[transition-state theory on optB88-vdW//r2SCAN+rVV10] dried a-SiO₂ with strained, exposed Si sites and 1.4 free OH/nm², reaction SiMe3(NMe2) → SiMe3* + NMe2* (opening one of the surface's Si-O bonds; SiMe3(NMe2) = (dimethylamino)trimethylsilane), at a gas pressure of 10 Pa, in a 1.45 nm² simulation cell (remark: r2SCAN+rVV10 missed its lab check on sticking probabilities; a lower path may exist; an unconfirmed saddle; one patch of a glass that a learned potential made; the slab has a lower form; with estimated vibrations): Arrhenius activation energy of the reaction from the adsorbed state (250 °C) = 0.94 eV, log10 of the rate constant of the reaction from the adsorbed state in s⁻¹ (250 °C) = 5.7, log10 of the reverse rate constant in s⁻¹ (250 °C) = -11.9, log10 of the reaction probability per collision (250 °C) = 0.0